Calculated properties

- TaIrCu [Cmcm]: r2SCAN+D3(BJ)-ATM D(E) averaged from about 0.2 eV below to about 0.2 eV above EF 0.352 states/eV per atom
- Al₃N₂P [P3m1]: DFT (LDA) D(E) averaged from about 0.2 eV below to about 0.2 eV above EF 0.133 states/eV per atom
- AuAg2In [I4/mmm]: LDA (VWN) D(E) averaged from about 0.2 eV below to about 0.2 eV above EF 0.286 states/eV per atom, mean Fermi velocity ⟨vF⟩ 11.24 10⁵ m/s
- TiNbZn₂ [P4/mmm], +2% strain along [100], no Poisson relaxation: SCAN D(E) averaged from about 0.2 eV below to about 0.2 eV above EF 0.615 states/eV per atom, mean Fermi velocity ⟨vF⟩ 4.211 10⁵ m/s